First-principles data

harmonic transition-state theory on r2SCAN+rVV10//rev-vdW-DF2 gives the step in which surface-bound Al(CH3CH(CH2)CH3)3 and ScBr3 react to leave Al(CH3CH(CH2)CH3)3Br and ScBr2 bound to the (111) face of Al3Sc terminated by aluminum and scandium (remark: the same calculation in rev-vdW-DF2 missed its lab check on barriers; no saddle was found on the path) a log10 of the forward rate constant in s⁻¹ (200 °C, per site at unit coverages) of 0.1, a log10 of the forward rate constant in s⁻¹ (300 °C, per site at unit coverages) of 2.6, a log10 of the forward rate constant in s⁻¹ (400 °C, per site at unit coverages) of 4.4 and a log10 of the backward rate constant in s⁻¹ (300 °C, per site at unit coverages) of 11.8.
harmonic transition-state theory on rev-vdW-DF2 predicts that the reaction NbH3Cp2* → NbH3(Cp)* + (Cp)* on Si-terminated NbSi2(10-12) (remark: this method missed its lab check on barriers) has a log10 of the forward rate constant in s⁻¹ (200 °C) of 8.8, a log10 of the forward rate constant in s⁻¹ (300 °C) of 9.3, a log10 of the forward rate constant in s⁻¹ (400 °C) of 9.7 and a log10 of the reaction probability per collision from the gas (300 °C) of 0.0.
harmonic transition-state theory on RPBE//rev-vdW-DF2 gives the reaction Al(CH3)Cl2* → AlCl2* + CH3* on Ru(0001) (remark: a bond is so stretched that an adsorbate may be little more than its pieces; no saddle, as the path falls straight to the products) a log10 of the forward rate constant in s⁻¹ (200 °C) of 10.6, a log10 of the forward rate constant in s⁻¹ (300 °C) of 10.7 and a log10 of the forward rate constant in s⁻¹ (400 °C) of 10.7.
harmonic transition-state theory on RPBE//rev-vdW-DF2 gives Al–Cl bond cleavage in Al(N(CH3)2)Cl2* to give Al(N(CH3)2)Cl* and Cl* on the Al-terminated γ-TiAl(110) surface a log10 of the forward rate constant in s⁻¹ (200 °C) of 10.3, a log10 of the forward rate constant in s⁻¹ (300 °C) of 10.8, a log10 of the forward rate constant in s⁻¹ (400 °C) of 11.1, a log10 of the backward rate constant in s⁻¹ (300 °C, per site at unit coverages) of 11.2 and a log10 of the reaction probability per collision from the gas (300 °C) of 0.0.